formula	symmetry	system	functional	remark	result
the reaction ZrCl2* + H* → ZrCl* + HCl* on Si-terminated ZrSi2(021) (axes c < a < b)	-	-	optB88-vdW//rev-vdW-DF2	the same calculation in rev-vdW-DF2 missed its lab check; the top lies below the separated reactants or products	E_TS − E_IS, with the reactants adsorbed separately as the initial state 2.05 eV
bare Ta(110)	-	ordered monolayer of the phosphonic acid C10H6F17O3P (R-PO(OH)2 → RPO3H* + ½ H2, R = 1H,1H,2H,2H-perfluorodecyl), 3.72 molecules per nm², 2 per cell	rev-vdW-DF2	this kind of calculation missed its lab check; such tilts were far too large	avg. tail tilt vs. surface normal 21.5 deg
Re–I bond in gas-phase ReI	-	-	ωB97M-V//ωB97X-D3(BJ)	not checked against measurements; includes a large, rough spin-orbit shift; a ground state's spin is unsure	bond strength (BDE, 0 K) 1.70 eV
trigonal tellurium	P3₁21, #152	Si substitutional	DD-RSH-CAM	a further charge may be stable; this method missed its lab check	maximum stable charge state, q_max 0.00 e; lowest thermodynamically stable charge state -2 e
alpha-TeO2	P41212	interstitial Al	DD-RSH-CAM	a lower state may be missing; the host's gap may be too wide; this method missed its lab check	(+3/+1) thermodynamic transition level above the valence band edge 2.57 eV; (+3/+1) thermodynamic transition level below the conduction band edge 2.36 eV
Si + Hg system (two neutral atoms in free space)	-	lowest state found, head-on (180° c.m. scattering), c.m. energies	scalar-relativistic ωB97M-V	not checked against measurements	minimum internuclear distance at a collision energy of 1000 eV 0.582 Å; minimum internuclear distance at a collision energy of 3000 eV 0.4067 Å
α-cristobalite SiO2(101) with 4.9 single silanols per nm²	-	reaction O-Hf(C5H5)(NMe2)2* + H2O + H2O → O-Hf(C5H5)(NMe2)(OH)* + HNMe2 + H2O (co-reactant's ligand exchange; following O-H* + HfCp(NMe2)3 → O-Hf(C5H5)(NMe2)2* + HNMe2; the grafted Hf is bonded to one O of the surface), 1.63 nm² cell	HSE06-D3(BJ)//r2SCAN+rVV10	not checked against measurements	co-adsorption energy of the two molecules in the initial state, with negative values meaning binding -0.48 eV; reaction energy with both reactants and products at infinite separation -0.51 eV; energy of reaction from isolated reactants to isolated products, at the best site identified -0.60 eV; energy of the adsorbed products relative to the separated reactants, before desorption -1.32 eV; desorption energy E_des of both volatile products 0.81 eV
gaseous Hdmap	-	name: 1-dimethylamino-2-propanol	ωB97M-V//ωB97X-D3(BJ)	-	N 2p weight in the hole orbital created by vertical ionization 64 %; H 1s weight in the hole orbital created by vertical ionization 22 %; C 2p weight in the hole orbital created by vertical ionization 6 %; root-mean-square (RMS) radius of the orbital from which the electron is removed in vertical ionization 1.6 Å
a free-standing (001) film of 7 cation layers cut from polar orthorhombic (Pca21) Hf0.5Zr0.5O2	-	polar axis c, Hf and Zr in alternate planes, bare, faces named by its polarization as cut	r2SCAN+rVV10	not checked against measurements; the film left that phase as it relaxed, and what it became depends on the search	surface excess energy per unit area relative to the parent crystal, averaged over both sides 1.970 J m-2; energy measured from that of the bulk P21/c monoclinic structure 503.8 meV per cation; vacuum level of the positively polarized surface relative to the negatively polarized surface 0.09 eV
bare (110) surface of rutile SnO₂	-	etch step HCl(g) → Cl (on 1 Sn) + H (on 1 O) (HCl splitting its H-Cl bond, starting over Sn and O), 1.29 nm² slab model	r2SCAN+rVV10	sensitive to the slab's thickness	vacuum-referenced highest occupied eigenvalue of the slab prior to the step -7.83 eV; E_LUMO (slab, before reaction, vs. vacuum) -6.43 eV; Δμ_⊥ per cell (initial surface → adsorbed products, outward positive) 0.00 e Å
CH₃C(O)CHC(CH₂)O* on Cu(111)	-	-	RPBE//rev-vdW-DF2	the same calculation in rev-vdW-DF2 missed its lab check	formation energy referenced to gas-phase CH₄, H₂O and H₂ 8.07 eV
reaction Rh(hfac)(CO)2(g) + 8/7 (CH3)3CNH2(g) → Rh(s) + 45/14 C2H2(g) + 8/7 HCN(g) + 4 CO(g) + 6 HF(g)	-	hfac: hexafluoroacetylacetonate	CCSD(T) with measured sublimation enthalpies	-	ΔH_rxn(298 K) 8.35 eV
reaction of Ga(CH₃)₃ with SiH₂Cl₂ to form Ga(SiHCl₂)(CH₃)₂ and CH₄ in the gas phase	-	-	transition-state theory with Eckart tunneling on ωB97M-V//ωB97X-D3(BJ)	not checked against measurements	log10 of the bimolecular rate constant in cm³/(molecule·s) at 100 °C (high-pressure limit) -34.2; log10 of the bimolecular rate constant in cm³/(molecule·s) at 200 °C (high-pressure limit) -30.1; log10 of the bimolecular rate constant in cm³/(molecule·s) at 300 °C (high-pressure limit) -27.3; log10 of the bimolecular rate constant in cm³/(molecule·s) at 400 °C (high-pressure limit) -25.4
Cl-loss channel forming SiCl₂(NH₂)⁻ in DEA to gaseous SiCl₃(NH₂)	-	-	B2GP-PLYP-D3(BJ)//ωB97X-D3(BJ)	not checked against measurements	thermodynamic threshold (T = 0 K) 2.52 eV
aqueous cleavage of the Si-O bond of Si-OH at a corner of the cube Si8O12, whose other corners bear H (a cluster model of SiO2) by HF2⁻	-	3 extra explicit H2O, [etchant] = 1 M, associative pathway	ωB97M-V/SMD//B3LYP-D4	this method missed its lab check	ΔG of the reactant complex vs. separated reactants (25 °C) 16.4 kJ mol⁻¹; ΔG_IM relative to the sum of the isolated reactants (adduct intermediate, T = 25 °C) 2.3 kJ mol⁻¹; G(TS2) − G(separated reactants) for the Si–O bond-breaking step at 25 °C 54.1 kJ mol⁻¹; product-complex free energy at 25 °C, referenced to the free reactants -32.8 kJ mol⁻¹
Hf in place of one Si atom 0.6 Å below the Co/Si-terminated CoSi(100) surface	-	-	rev-vdW-DF2	this method missed its lab check on pure metals; the clean slab may be magnetic	substitution energy E_sub (Hf on the Si site, elemental solid reference states) 0.22 eV
one yttrium atom on an unsupported 1H-MoS₂ monolayer with two neighbouring columns of sulfur removed	-	adsorption minimum, periodically repeated 77-atom sheet	r2SCAN+rVV10	-	HOMO level, with the atom-side vacuum level as zero -5.02 eV; lowest unoccupied eigenvalue aligned to the electrostatic vacuum potential on the atom's side -4.70 eV
Si(001)-(2×1) with all other surface sites capped by H	-	reaction SnH4(g) → SnH3* + H* (dissociative adsorption) at the two atoms of one dimer (bare Si and bare Si), lateral cell area of 2.36 nm²	HSE06-D3(BJ)//r2SCAN+rVV10 with a ωB97M-V cluster correction	r2SCAN+rVV10 missed its lab check on barriers; a lower path may exist	energy barrier measured from the adsorbed state 0.02 eV; saddle-point energy relative to the separated reactants -0.58 eV; E_a,rev 2.21 eV
C	Fd-3m	interstitial H next to interstitial H, charge 0, C3v symmetry	r2SCAN	-	defect bond length d_H-C (2nd shortest) 1.020 Å; defect bond length d_H-C (shortest) 1.012 Å; net spin magnetic moment 0 μ_B
Mo (110), bare	-	reaction Mo(PhEt)2 → C16H19Mo* + H* (by C-H scission; Mo(PhEt)2 = bis(ethylbenzene)molybdenum) at a full inhibitor layer of trimethoxy(propyl)silane (bound by Si(nPr)(OMe)3 → SiC5H13O2* + CH2O* + ½ H2; 2.0 per nm²), slab cell with a surface area of 1.54 nm²	optB88-vdW//r2SCAN+rVV10	not checked against measurements	adsorbed-product state energy with respect to the isolated reactants -0.70 eV
a-InGaZnO₄ (cooling rate 270 K/ps)	-	O atom (bonded to 3 In and 1 Zn; 2.57 Å from the defect) at an O vacancy (charge +2; the missing O was bonded to 1 In, 1 Ga and 2 Zn; nearest metals Zn at 1.6 Å, In at 2.3 Å, Zn at 2.3 Å, Ga at 2.7 Å and In at 3.4 Å)	r2SCAN	not checked against measurements; a learned potential made the glass; without the cell's charged background, about 0.2 eV higher per unit of positive charge; with the core hole its sign may differ	initial-state O 1s core-level binding energy shift relative to the O average in the defect-free film 0.26 eV; initial-state O 1s core-level binding energy shift relative to the same atom in the defect-free structure 0.04 eV
monolayer MoS2 under 3% of biaxial tension	-	-	r2SCAN+rVV10	a thin slab's edges, which may be those of its other face	valence band maximum relative to the vacuum level -5.96 eV; conduction band minimum relative to the vacuum level -4.88 eV
alpha-aluminum(III) oxide	R3̄c, #167	interstitial Mo atom, charge 0, atom: O with 4 Al at 1.85 to 2.16 Å and 1 Mo at 2.19 Å, 2.2 Å from the defect	HSE06 ΔSCF on r2SCAN geometries	such values missed their lab check	O 1s core-level shift relative to the perfect crystal -0.32 eV
(0001) face of beta-Si₃N₄ carrying 6.0 NH₂ sites and 6.0 NH sites per nm²	-	band of the symmetric Si-H stretch of SiH2 bonded to I and N (one mode per cell) at the reacting site after the step N-H* + SiH2I2 → N-SiH2I* + HI, A_cell = 1.5 nm²	PBEsol	such values missed their lab check in r2SCAN+rVV10; the product may have lower forms	harmonic wavenumber 2153 cm^-1